r2SCAN meta-GGA predicts that Br at a vacancy trap on the N sublattice of WN (tungsten mononitride) in Pm-3m (Br coordination: 4 W + 8 N) has a minimum Br-W distance of 2.37 Å, a minimum Br-N distance of 2.91 Å and a d(Br–V_N) with the vacancy at the nearest ideal N site of 0.00 Å.